DFT results

* Rh8Zn in I4/mmm: DFT (r2SCAN) ρλ along the worst axis 7.87 ×10⁻¹⁶ Ω m², spin polarisation of the current 34 %
* Mg2Au4Ga in C2/m: DFT (r2SCAN) ρλ along the worst axis 17.1 ×10⁻¹⁶ Ω m²